Computed values

| compound | symmetry | system | functional | remark | result |
|---|---|---|---|---|---|
| palladium monoantimonide (PdSb) | F-43m | - | MACE-MPA-0 (machine-learned potential) | - | energy relative to the P63/mmc structure 377.0 meV/atom |
| InGaAl2N4 | P-6m2 | at 6 GPa | DFT (LDA) | - | hole mass (harmonic mean over directions) 0.577 m_e |
| Hf2ZrSnSe8 | I-42m | - | SevenNet-0+D3(BJ) (machine-learned potential) | - | volume 23 Å³ per atom |
| HgZn3S3Se | P3m1 | +2% [1-100] uniaxial strain | DFT (PBEsol) | - | electron effective mass 0.11 electron masses |
| MoSe2 | - | sheet, +1% uniaxial strain along a shortest lattice vector | HSE03 | - | computed band gap 1.7 eV |
| Au2Na | Fd-3m | - | DFT (PBEsol) | - | density of states within about 0.2 eV of the Fermi level 0.227 states/eV per atom |
| MgZnW2O8 | P2 | at 12 GPa | MACE-MPA-0 (machine-learned potential) | - | volume 11 Å³ per atom |
| GaAlSb2 | P3m1 | - | PET-MAD-S 1.6 (machine-learned potential) | - | volume 29 Å³ per atom |
| In2PSb | P-4m2 | - | PBEsol+D3(BJ)-ATM | doubtful | shear modulus (Hill average) 22.44 GPa; Young's modulus (Hill average) 59.53 GPa; elastic constant C11 88.51 GPa; elastic constant C12 36.87 GPa; elastic constant C13 45.74 GPa; elastic constant C33 79.80 GPa |
| NaLiTe2 | P63/mmc | (0001)-plane biaxial strain: -1.5% | MACE-MPA-0 (machine-learned potential) | - | volume 28 Å³ per atom |
| La3Pb | Pm-3m | - | MACE-MPA-0 (machine-learned potential) | - | formation energy -0.4 eV per atom |
| CaSO4 | F-43m | - | MACE-MPA-0 (machine-learned potential) | - | lowest optical phonon at the zone centre (negative if imaginary) -53.43 cm⁻¹ |